First-principles data

With PBE0@PBE, we obtain for a 2D slab of HfSSe (bilayer, 0° twist, S atop Hf) (remark: doubtful) a conduction band minimum below the vacuum level of 4.54 eV.
Calculations on a 2D slab of lead iodide (parallel-stacked bilayer with I directly above non-interfacial I) with LDA yield a conduction band minimum below the vacuum level of 4.07 eV.